Computed values

Tl2Ac2ZrSe6 (C2/m, #12)
functional: r2SCAN+rVV10
mean Bader charge on thallium atoms: 0.57 e
mean Bader charge on actinium atoms: 1.99 e
mean Bader charge on zirconium atoms: 2.07 e
mean Bader charge on selenium atoms: -1.20 e

Na2Pd3S4 (Fddd)
functional: DFT-r2SCAN
mean Bader atomic volume of sodium: 10.9 Å3
mean Bader atomic volume of palladium: 20.5 Å3
mean Bader atomic volume of sulfur: 25.7 Å3

Sr3CaMn2Ti2O12 (Cmm2, #35)
functional: r2SCAN+U shifted to the HSE06 gap
RI at 589 nm (along a): 2.56
n (E ∥ b, λ = 589 nm): 2.57
real part of the refractive index for E ∥ c at 589 nm: 2.56

YbAuSi (Imm2, #44)
functional: DFT-r2SCAN
formation energy from the elements: -0.81 eV atom⁻¹

VNi6Al (P4/mmm)
functional: DFT-r2SCAN
remark: metallic, and in good metals electrons carry most of the heat
B/G ratio: 1.91
speed of longitudinal sound waves: 6.78 km/s
transverse elastic wave velocity vt: 3.76 km/s
Debye velocity: 4.19 km/s
characteristic Debye temperature Θ: 563 K
minimal lattice thermal conductivity (k_min): 1.6 W/m-K

RbLi4Cu3F12 (Im-3, #204)
functional: DFT-r2SCAN
real part ε1 of the complex permittivity for 633 nm light: 3.2
imaginary permittivity ε″ at 633 nm: 0.04

Co2Mn3Fe(PO4)6 (P1, #1)
functional: r2SCAN+U
calculated hydrostatic deformation potential of the lowest direct gap (dE/d ln V): -1.03 eV
logarithmic derivative of the magnetic moment with respect to volume: 0.21
bulk modulus of elasticity: 147 GPa

LuNi7O12 (Im-3)
functional: r2SCAN+U
volume magnetization μ0M: 0.44 T
spin polarization of the density of states at the Fermi level: 100 %

Pr2BiN (P4/nmm, #129)
functional: r2SCAN+rVV10
N 2p electron count per atom (filled states): 4.0
N 2p-band center vs. EF (occupied states): -2.67 eV

La2TiPt4Ge3 (P-4m2)
functional: DFT-r2SCAN
G-modulus: 34.7 GPa
modulus of elasticity: 96.0 GPa
Poisson ratio (ν): 0.38
calculated density: 11.2 g/cc
bulk modulus of elasticity: 134 GPa
Ranganathan–Ostoja-Starzewski anisotropy index: 1.3

Rh2Cu5 (C2/c, #15)
functional: DFT-r2SCAN
volume-normalized absorption cross section of a small nanosphere in water (400–700 nm): 14 μm²/μm³
volume-normalized absorption cross section of a small nanosphere in water (700–1350 nm): 3.6 μm²/μm³

Y3GaN2 (P63/mmc, #194)
functional: DFT-r2SCAN
mean Bader charge on yttrium atoms: 1.79 e
mean Bader charge on gallium atoms: -1.35 e
mean Bader charge on nitrogen atoms: -2.01 e

Sr3Pa2PuAs6 (C2/m, #12)
functional: r2SCAN+rVV10
cell volume per atom: 27.8 Å³ per atom

Y3Au7Ga4 (C2/m, #12)
functional: DFT-r2SCAN
ρλ along the worst axis: 31.3 ×10⁻¹⁶ Ω m²

MnRhGe (P-62m, #189)
functional: DFT-r2SCAN
D(EF): 0.27 per eV per atom

NpSe4Br6 (P-1, #2)
functional: r2SCAN+rVV10
mean Bader atomic volume of neptunium: 19.5 Å3
mean Bader atomic volume of selenium: 26.6 Å3
mean Bader atomic volume of bromine: 37.3 Å3